Calculated properties

A free-standing 2.99 nm thick (0001) film of Ru [P63/mmc] (14 atomic layers, with 7.9 H atoms/nm² adsorbed in an ordered layer on the top face) was studied in RPBE on rescaled r2SCAN geometries (remark: this method missed its lab check on elements' work functions), where its work function (mean of the top and bottom faces) equals 4.86 eV.

Within r2SCAN+rVV10, the initially bare NiSi(010) surface (Pnma, shortest axis b) at an adsorbed O coverage of 3.5 nm⁻² (1.13 nm² cell) (remark: a rebuilt layer, which a real surface needn't reach; the starting surface has a lower form) is found to have a work function of 5.17 eV and a change in work function from the unmodified surface of 0.39 eV.